DFT results

Crystal  System  Method  Remark  Peak cross-section of the O K-edge absorption (the only peak) [Mb]
amorphous In-Ga-O with In:Ga = 1:1  O atom (neighbours Ga at 1.83 Å (which has 5 O), In at 2.05 Å (5 O), In at 2.12 Å (5 O)), quenched, defect-free, sample ID 4, 1 eV broadening applied, energy calibrant: measured ZnO peak  r²SCAN with half a core hole  not checked against measurements; a learned potential made the glass  1.50